Computed values

r2SCAN+rVV10 predicts that BiTlS2 in R-3m has an average electron effective mass of 0.20 m_0.

r2SCAN+rVV10 predicts that SiSe2 in P21/c has an average electron effective mass of 0.65 m_0.

r2SCAN+rVV10 gives In2Sr3P4 in Pnnm an average electron effective mass of 0.22 m_0.

r2SCAN gives Ga3InAsP3 in Pmm2 an average electron effective mass of 0.13 m_0.

r2SCAN+D4 gives Bi4SI2 in C2/m an average electron effective mass of 0.16 m_0.

r2SCAN predicts that BaTeO3 in P21/m has an average electron effective mass of 2.21 m_0.

r2SCAN+rVV10 predicts that CuGeSiP3 in Cc has an average electron effective mass of 0.23 m_0.

r2SCAN gives ZnGeSiO5 in C2/c an average electron effective mass of 0.36 m_0.

r2SCAN+rVV10 gives GaS in C2/m an average electron effective mass of 0.37 m_0.

r2SCAN+D4 gives Bi3SI7 in P3m1 an average electron effective mass of 0.49 m_0.

r2SCAN+rVV10 predicts that PtYI in R-3m has an average electron effective mass of 0.99 m_0.

r2SCAN+rVV10 predicts that GaAgTeSe in Pna21 has an average electron effective mass of 0.10 m_0.

r2SCAN+rVV10 predicts that BeRbAs in P63/mmc has an average electron effective mass of 0.39 m_0.

r2SCAN gives SbTeI in C2/m an average electron effective mass of 0.28 m_0.

r2SCAN predicts that MgIn2S4 in Imma has an average electron effective mass of 0.17 m_0.

r2SCAN predicts that TiSb12O20 in I23 has an average electron effective mass of 1.01 m_0.